DFT results

compound; case; theory; remark; segregation energy from a substitutional site in bulk Rh (negative if bound) [eV]
Ni impurity at the Σ9 (221)[11̄0] symmetric tilt grain boundary in face-centered cubic Rh; Rh-site substitution at the loosest site, GB area per solute 0.87 nm²; r2SCAN; this method missed its lab check; -0.06